Computed values

Q: What does r²SCAN with HSE06 band edges give for F replacing O (F_O) in VK3O3S (P21/m) (2e site at (0.69, 0.25, 0.52), most favorable growth conditions for the defect)?
A: The formation energy ΔEf with the Fermi level at the center of the bandgap is 0.63 eV.

Task: estimate the r²SCAN+rVV10 with HSE06 band edges result for F replacing O (F_O) in C12H10Cl2CsN2O4 (P-1) (2i site at (0.18, 0.35, 0.86), in equilibrium with the host's decomposition products) (remark: further charges may be stable).
Answer: formation energy ΔEf with the Fermi level at the center of the bandgap 0.35 eV

Q: What does r²SCAN with HSE06 band edges give for Ho on La's site in La2ZnTiO6 (P21/c) (in the growth that favours it most)?
A: The formation energy ΔEf with the Fermi level at the center of the bandgap is 0.46 eV.

Task: estimate the r²SCAN with HSE06 band edges result for an O vacancy defect (v_O) in magnesium orthosilicate (Cmc21) (4a site (0, 0.29, 0.64), most favorable growth conditions for the defect) (remark: further charges may be stable).
Answer: formation energy ΔEf with the Fermi level at the center of the bandgap 1.29 eV

Q: What does r²SCAN with HSE06 band edges give for Pm replacing Ba (Pm_Ba) in W2Ba3O9 (R-3c) (at the allowed chemical potentials that minimize its formation energy)?
A: The formation energy ΔEf with the Fermi level at the center of the bandgap is 0.59 eV.

Q: What does r²SCAN with HSE06 band edges give for W replacing vanadium (W_V) in strontium pyrovanadate (C2/m) (at the allowed chemical potentials that minimize its formation energy)?
A: The formation energy ΔEf with the Fermi level at the center of the bandgap is 0.68 eV.

Q: What does r²SCAN with HSE06 band edges give for Zr replacing Bi (Zr_Bi) in Bi4AgF13 (I-4) (at the allowed chemical potentials that minimize its formation energy)?
A: The formation energy ΔEf with the Fermi level at the center of the bandgap is 1.16 eV.

Q: What does r²SCAN with HSE06 band edges give for antisite Cl on the O sublattice (Cl_O) in Pb2NbO8Se2Cl (P21) (2a site (0.33, 0.51, 0.76), most favorable growth conditions for the defect)?
A: The formation energy ΔEf with the Fermi level at the center of the bandgap is 0.82 eV.

Task: estimate the r²SCAN with HSE06 band edges result for Sb on As's site in SbO(AsO4) (P212121) (in the growth that favours it most).
Answer: formation energy ΔEf with the Fermi level at the center of the bandgap 0.95 eV

Q: What does r²SCAN+rVV10 with HSE06 band edges give for Ga on Ge's site in Ge8Te7Se (R3m) (site 9b at 0.16 0.84 0.83, in the growth that favours it most)?
A: The formation energy ΔEf with the Fermi level at the center of the bandgap is 0.56 eV.

Q: What does r²SCAN with HSE06 band edges give for a F self-interstitial (F_i) in AlYF6 (Fm-3m) (at the allowed chemical potentials that minimize its formation energy)?
A: The formation energy ΔEf with the Fermi level at the center of the bandgap is -0.11 eV.

Q: What does r²SCAN with HSE06 band edges give for K on Ba's site in BaTiO3 (Amm2) (in the growth that favours it most) (remark: further charges may be stable; By its imaginary polar vibration the perfect crystal would distort at 0 K, and these numbers are for the undistorted form)?
A: The formation energy ΔEf with the Fermi level at the center of the bandgap is 0.14 eV.

Q: What does r²SCAN with HSE06 band edges give for Mg on Ga's site in GaAl3O6 (P-1) (in the growth that favours it most) (remark: further charges may be stable)?
A: The formation energy ΔEf with the Fermi level at the center of the bandgap is 1.02 eV.

Task: estimate the r²SCAN with HSE06 band edges result for Nb replacing Mo (Nb_Mo) in Mo3Bi10O24 (C2) (Wyckoff 4c, x = 0.13, y = 0.96, z = 0.93, in the chemical potential limit that most favors the defect).
Answer: formation energy ΔEf with the Fermi level at the center of the bandgap 0.24 eV

Q: What does r²SCAN with HSE06 band edges give for a Ca self-interstitial (Ca_i) in MgCaGe (Pnma) (at the allowed chemical potentials that minimize its formation energy) (remark: further charges may be stable)?
A: The formation energy ΔEf with the Fermi level at the center of the bandgap is 3.28 eV.

Q: What does r²SCAN+rVV10 with HSE06 band edges give for Fe replacing Ge (Fe_Ge) in Ge4SeS3 (P-1) (2i, frac. coords. 0.38 0.25 0.88, growth conditions minimizing the defect's E_form) (remark: further charges may be stable)?
A: The formation energy ΔEf with the Fermi level at the center of the bandgap is 0.88 eV.

Task: estimate the r²SCAN with HSE06 band edges result for Y replacing Ba (Y_Ba) in ZnLa2BaO5 (I4/mcm) (at the allowed chemical potentials that minimize its formation energy) (remark: further charges may be stable).
Answer: formation energy ΔEf with the Fermi level at the center of the bandgap 1.56 eV

Q: What does r²SCAN with HSE06 band edges give for Pm on Zn's site in alpha-Zn2V2O7 (C2/c) (in the growth that favours it most) (remark: further charges may be stable)?
A: The formation energy ΔEf with the Fermi level at the center of the bandgap is 0.76 eV.

Task: estimate the r²SCAN with HSE06 band edges result for Hf replacing Sc (Hf_Sc) in ScAu3O6 (P-1) (in equilibrium with the host's decomposition products) (remark: further charges may be stable).
Answer: formation energy ΔEf with the Fermi level at the center of the bandgap 0.75 eV

Q: What does r²SCAN with HSE06 band edges give for Si replacing Al (Si_Al) in Al7Sr6O16F (I-42d) (16e site at (0.02, 0.73, 0.39), most favorable growth conditions for the defect)?
A: The formation energy ΔEf with the Fermi level at the center of the bandgap is -0.82 eV.

Task: estimate the r²SCAN with HSE06 band edges result for Ta replacing Zr (Ta_Zr) in orthorhombic-I zirconia (at the allowed chemical potentials that minimize its formation energy).
Answer: formation energy ΔEf with the Fermi level at the center of the bandgap -1.27 eV

Q: What does r²SCAN with HSE06 band edges give for Sb replacing Ge (Sb_Ge) in Ga2SrGe2O8 (P21/c) (4e site at (0.44, 0.7, 0.06), most favorable growth conditions for the defect)?
A: The formation energy ΔEf with the Fermi level at the center of the bandgap is 0.91 eV.

Q: What does r²SCAN with HSE06 band edges give for Mn replacing Zn (Mn_Zn) in RbZn4B3O9 (P2/c) (Wyckoff position 4g (0.21, 0.33, 0.56), chemical potential limit giving the lowest defect formation energy)?
A: The formation energy ΔEf with the Fermi level at the center of the bandgap is 0.12 eV.

Task: estimate the r²SCAN with HSE06 band edges result for Al on Hf's site in HfZrO4 (P21) (in the growth that favours it most) (remark: further charges may be stable).
Answer: formation energy ΔEf with the Fermi level at the center of the bandgap 0.90 eV

Q: What does r²SCAN with HSE06 band edges give for La replacing Ba (La_Ba) in barium hexafluorostannate (R-3) (at the allowed chemical potentials that minimize its formation energy)?
A: The formation energy ΔEf with the Fermi level at the center of the bandgap is -0.61 eV.

Task: estimate the r²SCAN with HSE06 band edges result for a Ba self-interstitial (Ba_i) in tribarium silicate (I4/mcm) (at the allowed chemical potentials that minimize its formation energy) (remark: further charges may be stable).
Answer: formation energy ΔEf with the Fermi level at the center of the bandgap 3.40 eV

Q: What does r²SCAN with HSE06 band edges give for antisite Sb on the Ge sublattice (Sb_Ge) in AgGeSbO5 (C2/c) (at the allowed chemical potentials that minimize its formation energy) (remark: further charges may be stable)?
A: The formation energy ΔEf with the Fermi level at the center of the bandgap is 0.72 eV.

Q: What does r²SCAN with HSE06 band edges give for antisite Ge on the Al sublattice (Ge_Al) in Al2SrGeO6 (C2/c) (at the allowed chemical potentials that minimize its formation energy) (remark: further charges may be stable)?
A: The formation energy ΔEf with the Fermi level at the center of the bandgap is -0.33 eV.

Q: What does r²SCAN with HSE06 band edges give for O replacing N (O_N) in anti-ReO3 copper nitride (in equilibrium with the host's decomposition products)?
A: The formation energy ΔEf with the Fermi level at the center of the bandgap is 0.67 eV.

Task: estimate the r²SCAN with HSE06 band edges result for Cl replacing O (Cl_O) in tetragonal barium tungstate (at the allowed chemical potentials that minimize its formation energy).
Answer: formation energy ΔEf with the Fermi level at the center of the bandgap 1.14 eV

Q: What does r²SCAN with HSE06 band edges give for vanadium replacing Na in BeNa2B2O5 (C2/c) (at the allowed chemical potentials that minimize its formation energy)?
A: The formation energy ΔEf with the Fermi level at the center of the bandgap is 0.96 eV.

Task: estimate the r²SCAN with HSE06 band edges result for a Te self-interstitial (Te_i) in Be2TeSe (I-42d) (at the allowed chemical potentials that minimize its formation energy).
Answer: formation energy ΔEf with the Fermi level at the center of the bandgap 4.06 eV